DFT results

When Al6N4PSb [Cm, no. 8] is calculated with HSE06, the electronic DOS in a window of about ±0.4 eV centered on the Fermi energy is 0.079 states/eV per atom.
We ran r2SCAN+SOC on Ta16Ru2C9 [R3m] (far pair) and found that its electronic DOS in a window of about ±0.4 eV centered on the Fermi energy is 0.387 states/eV per atom.
When O substituting for C in ZrTaAlC [P63mc] (25% O) is calculated with AM05, the electronic DOS in a window of about ±0.4 eV centered on the Fermi energy is 0.324 states/eV per atom.
We ran BEEF-vdW on UPt5 [F-43m, no. 216] and found that its electronic DOS in a window of about ±0.4 eV centered on the Fermi energy is 1.367 states/eV per atom, its spin polarisation in the vicinity of the Fermi level is 61.77 % and its largest local magnetic moment (spin contribution) is 1.084 μB.
When Fe at the Cu position (Fe_Cu) in Pd2CuIn [P4/mmm, no. 123] (on 1 of 8 sublattice sites) is calculated with HSE12s, the electronic DOS in a window of about ±0.4 eV centered on the Fermi energy is 0.220 states/eV per atom, the spin polarisation in the vicinity of the Fermi level is 0.80 %, the net spin magnetisation per cell is 3.826 μB and the largest local magnetic moment (spin contribution) is 3.744 μB.
When Ti3Sn [Cmcm] is calculated with SOGGA11, the electronic DOS in a window of about ±0.4 eV centered on the Fermi energy is 1.167 states/eV per atom.
When a neutral Cr vacancy (V_Cr) in CrZr2TaC4 [Cmmm, no. 65] (32-atom supercell) is calculated with HISS, the electronic DOS in a window of about ±0.4 eV centered on the Fermi energy is 0.139 states/eV per atom, the spin polarisation in the vicinity of the Fermi level is 46.64 %, the net spin magnetisation per cell is 5.984 μB and the largest local magnetic moment (spin contribution) is 2.752 μB.
When Hg at the Ga position (Hg_Ga) in Y2Co2Ga [C2/m, no. 12] (on 1 of 6 sublattice sites) is calculated with BEEF-vdW, the electronic DOS in a window of about ±0.4 eV centered on the Fermi energy is 0.975 states/eV per atom, the spin polarisation in the vicinity of the Fermi level is -16.95 % and the largest local magnetic moment (spin contribution) is 0.572 μB.
When YTiO3 [R3c] is calculated with PBEsol+SOC, the electronic DOS in a window of about ±0.4 eV centered on the Fermi energy is 0.415 states/eV per atom, the largest local magnetic moment (spin contribution) is 0.782 μB and the largest orbital moment magnitude on any atom is 0.016 μB. As measured, YTiO3 (Pnma) has an ordered moment of 0.77 μB (powder, for Ti, low temperature, neutron diffraction).
When a neutral O interstitial in Pt2Pd9Ag [P4/mmm] (24-atom cell) is calculated with r2SCAN-L, the electronic DOS in a window of about ±0.4 eV centered on the Fermi energy is 1.399 states/eV per atom.
We ran rev-vdW-DF2 on TaMoS3Se [P3m1, no. 156] and found that its electronic DOS in a window of about ±0.4 eV centered on the Fermi energy is 0.355 states/eV per atom.
When Ti2C [I41/amd, no. 141] is calculated with LDA, the electronic DOS in a window of about ±0.4 eV centered on the Fermi energy is 0.556 states/eV per atom.
When Mg at the Ni position (Mg_Ni) in Ni2InO4 [I41/amd, no. 141] (on 1 of 8 sublattice sites) is calculated with PBEsol, the electronic DOS in a window of about ±0.4 eV centered on the Fermi energy is 0.386 states/eV per atom, the spin polarisation in the vicinity of the Fermi level is 76.81 %, the net spin magnetisation per cell is 9.953 μB and the largest local magnetic moment (spin contribution) is 1.295 μB.
When a neutral Mo vacancy (V_Mo) in ScMo2Al4 [I4/mmm, no. 139] (28-atom supercell) is calculated with vdW-DF, the electronic DOS in a window of about ±0.4 eV centered on the Fermi energy is 0.495 states/eV per atom.
We ran r2SCAN on a neutral Fe-on-Zn antisite in FeNi9Zn2 [P4/mmm] (48-atom cell) and found that its electronic DOS in a window of about ±0.4 eV centered on the Fermi energy is 0.680 states/eV per atom, its spin polarisation in the vicinity of the Fermi level is -51.34 %, its net spin magnetisation per cell is 34.81 μB and its largest local magnetic moment (spin contribution) is 3.158 μB.
When a neutral Ru vacancy (V_Ru) (next to 6 Ru, 1 Sc and 7 Sn) in ScRu3Sn2 [P-3m1, no. 164] (36-atom supercell) is calculated with HSE06 (remark: doubtful), the electronic DOS in a window of about ±0.4 eV centered on the Fermi energy is 0.225 states/eV per atom.